AlTiNbO6 in P42nm / r2SCAN meta-GGA / ΔEf -3.1 eV per atom
Re8CuAl5 in P4/mmm / Meep, on r²SCAN / WGP extinction ratio at 365 nm 47.7 dB / 365 nm transmittance as a wire-grid polarizer 59 %
tetragonal TiGe2O6 in P4_2/mnm, temperature: 300, grain: 20 / Boltzmann equation in r²SCAN / directionally averaged lattice thermal conductivity κL at 300 K from the r2SCAN phonon BTE 17.36 W/m·K / minimum over directions of the lattice thermal conductivity κl at 300 K from r2SCAN Boltzmann transport 15.86 W/m·K / ratio of maximum to minimum directional lattice thermal conductivity at 300 K from the Boltzmann transport equation with the r2SCAN functional 1.28 / average relative linewidth ⟨Γ/ω⟩ at 300 K from the r2SCAN phonon Boltzmann equation 1.67 % / relative coherence contribution to the lattice thermal conductivity at 300 K (BTE, r2SCAN) 4.34 % / direction-averaged κL (r2SCAN, 300 K, 20 nm grains) 6.9 W/m·K
orthorhombic beryllium silicon nitride in Pca2_1 / r²SCAN+rVV10 / shear modulus of elasticity 189 GPa / E 449 GPa
rhombohedral titanium niobium nitride TiNbN2 in R-3m / r2SCAN meta-GGA / ΔEf -1.5 eV per atom
trigonal Sc6Sb2SeBr6 in P-31m / r2SCAN meta-GGA / D_calc 4.41 g/cm^3 / energy relative to the most stable decomposition products 22 meV per atom / atomisation energy per atom 4.26 eV per atom / D(EF) 0.53 per eV per atom
hexagonal germanium monosulfide in P6_3mc, (20-21)-oriented surface / r2SCAN meta-GGA / surface energy per unit area 0.2 J m-2
rhombohedral barium cobalt manganese oxide BaCo2MnO6 in R-3, temperature: 300 / Boltzmann equation in r²SCAN+U (remark: without scattering by spins) / orientation-averaged phonon thermal conductivity at T = 300 K from r²SCAN+U Boltzmann transport calculations 28.77 W/m·K / lattice thermal conductivity along the least conductive direction at 300 K (r2SCAN+U) 6.99 W/m·K / ratio of the largest to the smallest principal lattice thermal conductivity at 300 K in r2SCAN with a Hubbard U correction 5.7
Sr3LaBi3 in Cc / r²SCAN+rVV10 / largest principal value of the r2SCAN BTE lattice thermal conductivity tensor at 300 K 1.25 W/m·K
Ba6PdTi2O11 in Immm / r2SCAN meta-GGA / calculated Eg (with SOC) 0.48 eV
orthorhombic WRh2 intermetallic in Immm / r2SCAN meta-GGA / bulk modulus B0 306 GPa
hexagonal Ca2PtInGaAs3 in P-6m2, (11-23)-oriented surface / r²SCAN+rVV10 / surface energy per unit area 1.0 J m-2
tetragonal MgMnTeO6 in P4_2nm / HSE06 hybrid DFT / calculated minimum direct band gap 2.68 eV / calculated Eg (with SOC) 2.12 eV / D_calc 5.48 g/cm^3 / energy relative to the most stable decomposition products 28 meV per atom
tetragonal CuBe2BS4 in P-42m / r2SCAN meta-GGA / ΔEf -0.8 eV per atom
ScMgCu2 in Fm-3m / r2SCAN meta-GGA / 300 K resistivity of 8-nm-wide square nanowires calculated with the r²SCAN functional 20.0 micro-ohm cm
orthorhombic Ag2SiSeS2 in Cmc2_1 / HSE06 hybrid DFT / calculated minimum direct band gap 2.36 eV / calculated Eg (with SOC) 2.14 eV